First-principles data

Within DD-PBE0 on HSE06 geometries, S at a substitutional site adjacent to Al at a substitutional site in silicon (charge 0, spin 1/2, about Cs symmetry, nucleus: Si with 4 Si at 2.35 to 2.36 Å, 5.77 Å from the atom with the most spin, mean of 2 alike) (remark: the isotropic part lacks core polarization) is found to have a Fermi-contact hyperfine coupling a for silicon-29 of -30.4 MHz and an axial spin-dipolar term b of the ²⁹Si A-tensor (A∥ = a_iso + 2b) of -1.47 MHz.